{"compound": "As2Se3", "space_group": "C2/m, No. 12", "system": "substitutional I on the Se site, Wyckoff letter i, multiplicity 4, bonded to 3 As, mean bond length 2.58 Å", "method": "r²SCAN+rVV10", "Q_Bader(I), q = +1 [e]": -0.20, "Q_Bader(I), q = -1 [e]": -0.28}